Simulation summary

The reaction Si3H8(g) → SiH(SiH3)2* + H* (dissociative adsorption) at the two atoms of one dimer (bare Ge and bare Ge) on otherwise chlorine-terminated Ge(001) 2x1 surface (in-plane supercell area 2.56 nm²) was studied in r2SCAN+rVV10, where its length of the new Si-Ge bond in the product equals 2.40 Å and its length of the new H-Ge bond in the product equals 1.53 Å.